Computed values

When Pd2GeAl (space group No. 21) is calculated with SevenNet-l3i5 (machine-learned potential), the ΔHf is -0.5 eV per atom.
When InAl2N3 (space group No. 8) (+1% biaxial strain parallel to (010)) is calculated with SevenNet-l3i5 (machine-learned potential), the strain energy is 2.483 meV atom⁻¹ and the average in-plane stress (tensile positive) is 3.216 GPa.